Simulation summary

tetragonal yttrium iridium silicide YIr2Si (I41/amd, #141), 193Ir Mössbauer effect | r2SCAN | ⟨δ⟩ relative to Ir metal 1.01 mm/s